{"formula": "Pb2ZnSi2O7", "sg": "P-421m", "xc": "DFT-r2SCAN", "principal EFG component Vzz at the Si site [×10²¹ V/m²]": -2.47, "EFG asymmetry parameter η at the Si site": 0.99}
{"formula": "La3Ga2Si", "sg": "Pnma", "xc": "DFT-r2SCAN", "principal EFG component Vzz at the Si site [×10²¹ V/m²]": -2.84, "EFG asymmetry parameter η at the Si site": 0.29}